Crystal & Space group & Case & Theory & Result \\
\hline
AlAgPtRu & F$\bar{4}$3m & - & GGA-PBEsol & average v$_F$ 2.433 10⁵ m/s; spin polarisation near the Fermi level -18.02 %; highest spin moment of any atom 0.478 Bohr magnetons \\
NaBrF$_2$ & R$\bar{3}$m & - & GGA-PBEsol & V/N 18 Å³ per atom \\
AlGa$_2$Ni$_4$Lu & R$\bar{3}$m & (10$\bar{1}$0) plane strained biaxially by +1%, remaining dimensions unchanged & HSE & calculated VBM–CBM gap 0.0 eV \\
ZnPd$_2$Y & P6$_3$/mmc & - & PET-OMAD-S (machine-learned potential) & isotropic shear modulus μ (Hill approximation) 38.96 GPa; aggregate Young's modulus Y (VRH) 104.3 GPa; relative total energy (Pmma phase taken as zero) -119.5 meV atom⁻¹; VRH Poisson's ratio 0.338; longitudinal sound velocity v$_l$ (polycrystalline) 4.347 km s⁻¹; polycrystalline transverse sound velocity 2.149 km s⁻¹ \\
Na2ScBiSe2S2 & P2/m & - & GGA-PBEsol & V/N 23 Å³ per atom \\
TaSi$_5$C$_6$ & P$\bar{4}$m2 & - & PET-MAD-S 1.6 (machine-learned potential) & B$_0$ 208 GPa \\
Sc8Au6InSn & C2/m & - & GGA-PBEsol & formation energy from the elements -0.8 eV/atom \\
NbTi$_2$Hf$_2$N$_5$ & R$\bar{3}$m & +2.4% equibiaxial strain in (0001) & HISS & D(E) averaged from about 0.2 eV below to about 0.2 eV above E$_F$ 0.246 states/eV per atom; strain energy 18.84 meV atom⁻¹; average of the two in-plane principal stresses (tension taken as positive) 11.75 GPa \\